We ran rev-vdW-DF2 on N2 adsorbed on Si-precovered Mo(110) with 16.9 Si atoms per nm² (surface cell area 1.12 nm²) and found that its q_Bader(ads) is -0.03 e, its work function change upon adsorption, ΔΦ is 0.00 eV and its highest harmonic vibrational frequency of the adsorbate is 2340 1/cm.
When the MoH2 adsorbate on the mixed molybdenum/nitrogen termination of beta-Mo2N(001) is calculated with rev-vdW-DF2, the q_Bader(ads) is -0.48 e, the adsorption-induced work function shift Δφ for a surface area of 1.08 nm² per adsorbate is -0.10 eV and the highest harmonic vibrational frequency of the adsorbate is 1355 1/cm.
We ran r2SCAN+rVV10 on TaCl5 on the TiN(111) surface passivated by a complete layer of NH where the next N layer would be (non-dissociative adsorption, θ = 1.08 nm⁻²) (remark: an idealized termination) and found that its total Bader charge summed over the adsorbate atoms, net of nuclear charge is -0.47 e and its adsorption-induced work function change is 1.45 eV.
We ran rev-vdW-DF2 on Co(CO) adsorbed on Co/Si-terminated CoSi2(110) and found that its q_Bader(ads) is -0.18 e, its adsorption-induced work function shift Δφ for a surface area of 1.21 nm² per adsorbate is 0.08 eV and its highest harmonic vibrational frequency of the adsorbate is 2007 1/cm.
When atomic chlorine adsorbed on iridium (111) with oxygen preadsorbed at 9.7 atoms/nm² (surface cell area 1.03 nm²) is calculated with rev-vdW-DF2 (remark: the layer rearranges into a higher form than its reference, and a lower one may exist; the search may have missed a lower arrangement of the layer), the q_Bader(ads) is -0.33 e, the work function change upon adsorption, ΔΦ is 0.22 eV and the highest harmonic vibrational frequency of the adsorbate is 303 1/cm.
We ran r2SCAN+rVV10 on N2O adsorbed on β-Si3N4(0001) with 6.0 F and 6.0 NH per nm² (coverage 0.67 per nm², intact) and found that its total Bader charge summed over the adsorbate atoms, net of nuclear charge is 0.00 e and its vacuum level shift ΔE_vac due to adsorption is -0.01 eV.
When XeF2/Si(100)-(2×1) with OH and H on opposite ends of each dimer and every OH on the same side of the row (non-dissociative adsorption, θ = 0.85 nm⁻²) is calculated with r2SCAN+rVV10 (remark: at best metastable, as a reacted form is lower in r2SCAN+rVV10), the total Bader charge summed over the adsorbate atoms, net of nuclear charge is -0.01 e and the vacuum level shift ΔE_vac due to adsorption is -0.07 eV.
When (CH3)3CN(ads) on Mo3Si(110) with Si termination is calculated with rev-vdW-DF2, the q_Bader(ads) is -1.17 e, the adsorption-induced work function shift Δφ for a surface area of 1.35 nm² per adsorbate is -0.42 eV and the highest harmonic vibrational frequency of the adsorbate is 3015 1/cm.
When flake-C10 adsorbed on Ru(10-15) (flake-C10: two fused rings of six bare carbon atoms) is calculated with rev-vdW-DF2, the q_Bader(ads) is -2.23 e, the adsorption-induced work function shift Δφ for a surface area of 1.69 nm² per adsorbate is 0.14 eV and the highest harmonic vibrational frequency of the adsorbate is 1251 1/cm.
When NEtMe2 adsorbed on α-cristobalite SiO2(101) with 4.9 single silanols per nm² (non-dissociative adsorption, θ = 0.61 nm⁻²) is calculated with r2SCAN+rVV10, the total Bader charge summed over the adsorbate atoms, net of nuclear charge is 0.12 e and the vacuum level shift ΔE_vac due to adsorption is -0.52 eV.
We ran r2SCAN+rVV10 on CO adsorbed on bare rutile-phase SnO2(110) (non-dissociative adsorption, θ = 0.78 nm⁻²) (remark: electrons probably enter the slab's conduction band, so it's sensitive to the cell and method; a lower structure may have been missed; a bond of the surface opens) and found that its total Bader charge summed over the adsorbate atoms, net of nuclear charge is 1.03 e and its vacuum level shift ΔE_vac due to adsorption is -0.04 eV.
When the Al(N(CH3)2)I fragment adsorbed on the (111) surface of Al3Sc terminated by both aluminum and scandium is calculated with rev-vdW-DF2, the q_Bader(ads) is -0.30 e, the adsorption-induced work function shift Δφ for a surface area of 1.16 nm² per adsorbate is 0.08 eV and the highest harmonic vibrational frequency of the adsorbate is 2975 1/cm.
When BC adsorbed on Si-terminated C54-TiSi2(111) is calculated with rev-vdW-DF2, the q_Bader(ads) is -2.37 e, the adsorption-induced work function shift Δφ for a surface area of 1.36 nm² per adsorbate is 0.02 eV and the highest harmonic vibrational frequency of the adsorbate is 975 1/cm.
When Ti(0001) with adsorbed MoO2Cl2 and no other surface species or termination layer (non-dissociative adsorption, θ = 0.84 nm⁻²) is calculated with r2SCAN+rVV10 (remark: partly dissociated, with a bond stretched by over 18%; the slab's magnetism is unchecked; the slab's magnetism is probably much exaggerated; some Bader basins are ill defined), the total Bader charge summed over the adsorbate atoms, net of nuclear charge is -3.66 e.
When TiCl4 adsorbed on bare Pd(111) (coverage 0.95 per nm², intact) is calculated with r2SCAN+rVV10, the total Bader charge summed over the adsorbate atoms, net of nuclear charge is -0.32 e and the adsorption-induced work function change is 0.14 eV.
When HBr on the diamond (100) (2×1) reconstructed surface with each dimer atom capped by one H (non-dissociative adsorption, θ = 0.99 nm⁻²) is calculated with r2SCAN+rVV10, the total Bader charge summed over the adsorbate atoms, net of nuclear charge is -0.01 e and the vacuum level shift ΔE_vac due to adsorption is 0.35 eV.
When adsorbed CH3C(C)CH2 on W(110) is calculated with rev-vdW-DF2, the q_Bader(ads) is -1.27 e, the adsorption-induced work function shift Δφ for a surface area of 1.14 nm² per adsorbate is -0.45 eV and the highest harmonic vibrational frequency of the adsorbate is 3017 1/cm.
We ran rev-vdW-DF2 on CH2CHCHC adsorbed on Al-terminated Al3Ti(110) and found that its q_Bader(ads) is -2.35 e, its adsorption-induced work function shift Δφ for a surface area of 1.4 nm² per adsorbate is -0.15 eV and its highest harmonic vibrational frequency of the adsorbate is 3104 1/cm.
When atomic O adsorbed on Ge(111), with one H on each top Ge atom (coverage 0.80 per nm²) is calculated with r2SCAN+rVV10 (remark: at best metastable, as a reacted form is lower in r2SCAN+rVV10; a bond of the surface opens), the total Bader charge summed over the adsorbate atoms, net of nuclear charge is -1.26 e, the vacuum level shift ΔE_vac due to adsorption is 0.14 eV and the adsorbate spin magnetic moment from Hirshfeld partitioning (absolute value) is 0.00 μB.
When RhH(PF3)3 on Si-terminated RhSi(011) in the MnP structure, indexed with b < a < c is calculated with rev-vdW-DF2, the q_Bader(ads) is -0.25 e, the adsorption-induced work function shift Δφ for a surface area of 1.58 nm² per adsorbate is 0.04 eV and the highest harmonic vibrational frequency of the adsorbate is 1339 1/cm.
We ran r2SCAN+rVV10 on BuSH adsorbed on a free monolayer of MoS2 (non-dissociative adsorption, θ = 0.72 nm⁻²) and found that its total Bader charge summed over the adsorbate atoms, net of nuclear charge is 0.01 e and its vacuum level shift ΔE_vac due to adsorption is 0.03 eV.
We ran rev-vdW-DF2 on CHCHCH(ads) on NiSi2(111) with Si termination and found that its q_Bader(ads) is -1.48 e, its adsorption-induced work function shift Δφ for a surface area of 1.15 nm² per adsorbate is -0.26 eV and its highest harmonic vibrational frequency of the adsorbate is 3060 1/cm.
We ran r2SCAN+rVV10 on HexSH adsorbed on hydroxylated α-Al2O3(0001), with 15.3 bridging OH per nm² (non-dissociative adsorption, θ = 0.73 nm⁻²) and found that its total Bader charge summed over the adsorbate atoms, net of nuclear charge is 0.01 e and its vacuum level shift ΔE_vac due to adsorption is 0.12 eV.
When Ni(111) with adsorbed NO and no other surface species or termination layer (non-dissociative adsorption, θ = 1.20 nm⁻²) is calculated with r2SCAN+rVV10, the total Bader charge summed over the adsorbate atoms, net of nuclear charge is -0.58 e, the adsorption-induced work function change is 0.28 eV and the adsorbate spin magnetic moment from Hirshfeld partitioning (absolute value) is 0.29 μB.
When SiMe3(NHSiMe3) adsorbed on fluorinated monoclinic HfO2(-111), with 18.3 F per nm² (non-dissociative adsorption, θ = 0.76 nm⁻²) is calculated with r2SCAN+rVV10 (remark: the surface is metastable, as it has a lower form; a bond of the surface opens), the total Bader charge summed over the adsorbate atoms, net of nuclear charge is 0.08 e and the vacuum level shift ΔE_vac due to adsorption is -0.08 eV.
We ran rev-vdW-DF2 on SiHF adsorbed on Rh(211) (remark: some starts fell apart, so it may be short-lived) and found that its q_Bader(ads) is 0.49 e, its adsorption-induced work function shift Δφ for a surface area of 1.07 nm² per adsorbate is 0.23 eV and its highest harmonic vibrational frequency of the adsorbate is 1551 1/cm.
When SiI3/IrSi(011), Si-terminated, axes b < a < c is calculated with rev-vdW-DF2 (remark: some starts fell apart, so it may be short-lived), the q_Bader(ads) is 0.02 e, the adsorption-induced work function shift Δφ for a surface area of 1.57 nm² per adsorbate is -0.09 eV and the highest harmonic vibrational frequency of the adsorbate is 388 1/cm.
When SiOCH(CH2N(CH3)2)(CH3) adsorbed on Ni/Si-terminated NiSi(111) precovered with 7.8 O per nm² (surface cell area 1.16 nm²) is calculated with rev-vdW-DF2 (remark: the surface itself rearranges; the layer rearranges into a lower form than its reference; the search may have missed a lower arrangement of the layer), the q_Bader(ads) is 0.19 e, the work function change upon adsorption, ΔΦ is -1.51 eV and the highest harmonic vibrational frequency of the adsorbate is 3069 1/cm.
When a single H atom bound to the Al termination of γ-TiAl(110) is calculated with rev-vdW-DF2, the q_Bader(ads) is -0.81 e, the adsorption-induced work function shift Δφ for a surface area of 1.37 nm² per adsorbate is -0.04 eV and the highest harmonic vibrational frequency of the adsorbate is 1229 1/cm.
We ran rev-vdW-DF2 on atomic P surface species on the Al-terminated (100) face of RuAl and found that its q_Bader(ads) is -1.75 e, its adsorption-induced work function shift Δφ for a surface area of 1.07 nm² per adsorbate is 0.50 eV and its highest harmonic vibrational frequency of the adsorbate is 255 1/cm.
When the SiBr3 adsorbate on the Si termination of hexagonal MoSi2(10-11) is calculated with rev-vdW-DF2 (remark: the surface itself rearranges), the q_Bader(ads) is -0.41 e, the adsorption-induced work function shift Δφ for a surface area of 1.07 nm² per adsorbate is -0.20 eV and the highest harmonic vibrational frequency of the adsorbate is 419 1/cm.
When aniline adsorbed on bare Al(111) (coverage 0.91 per nm², intact) is calculated with r2SCAN+rVV10 (remark: some Bader basins are ill defined), the total Bader charge summed over the adsorbate atoms, net of nuclear charge is -0.10 e.